Simulation summary

Si dangling bond (backed by three O) with added NH2 near the interface of nitrided SiO2 on Si(001), a-SiO$_2$ side of interface 1, d = 5.9 Å by HSE06 hybrid DFT (remark: one site in one model; shallow levels aren't counted; a lower structure may be missing) → defect charge stable across the Si bandgap 0.00 e